Calculated properties

[PET-MAD-S 1.6 (machine-learned potential)] Pb3STeSe (space group Cmcm) (remark: doubtful: the cell and its end members may not have kept one structure): energy of mixing from Pb3SSe2 and Pb3STe2 in the I4/mmm structure = 14.97 meV/atom
[TPSS] Pb6S2Se3Te (space group Amm2) (remark: doubtful: it includes the strain energy of another functional's geometry): energy of mixing from Pb3SSe2 and Pb3STe2 in the I4/mmm structure = 14.97 meV/atom